First-principles data

r2SCAN gives a Sc₂Pt₃Si₂(201) slab (space group Pbam) (Si-terminated, with Sc beneath) a surface energy σ of 1.7 J/m2.
r2SCAN+rVV10 gives the (010) surface of Zn(NO3)2·2H2O (space group P21/c) (ending in O over O, N, H, half a plane of O, H and Zn) a surface energy σ of 0.3 J/m2.
r2SCAN+rVV10 predicts that the (001) surface of CaMnSb2 (space group P4/nmm) (ending in half a plane of Sb over Ca) has a surface energy σ of 0.9 J/m2.
r2SCAN gives a Heusler Rh₂CuSn(110) slab (Rh₂CuSn-terminated, with Rh₂CuSn beneath) a surface energy σ of 1.7 J/m2.
r2SCAN predicts that a Sc₅Rh(20-1) slab (space group C2/m) (terminated by half a layer of Sc, with Sc and Sc beneath) has a surface energy σ of 1.4 J/m2.
r2SCAN gives an YSi₃(101) slab (space group I4/mmm) (terminated by half a layer of Si, with Y beneath) a surface energy σ of 0.9 J/m2.
r2SCAN+U predicts that the (110) surface of CrTiMoO6 (space group P42nm) (ending in 3 O over Cr2Ti2Mo2O6) has a surface energy σ of 0.9 J/m2.
r2SCAN gives a delafossite PdRhO₂(10-11) slab (terminated by half a layer of Pd, with O beneath) a surface energy σ of 1.6 J/m2.
r2SCAN+rVV10 predicts that the (001) surface of Ba8IrO2 (space group C2/m) (ending in O over Ba) has a surface energy σ of 0.4 J/m2.
r2SCAN gives a Ba₃GeO₅(100) slab (space group I4/mcm) (Ba-terminated, with 2 O beneath) a surface energy σ of 0.8 J/m2.
r2SCAN+U+rVV10 gives the (001) surface of MoO(PO₄) (space group P4/n) (O-terminated, with Mo and 4 O beneath) a surface energy σ of 0.4 J/m2.
r2SCAN predicts that a Pt₂HfSi(100) slab (space group Cmcm) (Pt₂HfSi-terminated, with Pt₂HfSi beneath) has a surface energy σ of 2.2 J/m2.
r2SCAN+rVV10 gives a Ba₄Si₃Br₂(100) slab (space group P2₁/c) (Br-terminated, with Br and Ba beneath) a surface energy σ of 0.3 J/m2.
r2SCAN predicts that an Y₂MgGe₂(100) slab (space group P4/mbm) (terminated by half a layer of Mg, with Ge beneath) has a surface energy σ of 1.3 J/m2.
r2SCAN+rVV10 predicts that a Nb₅S₂(001) slab (space group I4/mmm) (S-terminated, with Nb beneath) has a surface energy σ of 0.4 J/m2.
r2SCAN gives a CePd₂As₂(001) slab (space group I4/mmm) (terminated by half a layer of Pd, with As beneath) a surface energy σ of 0.9 J/m2.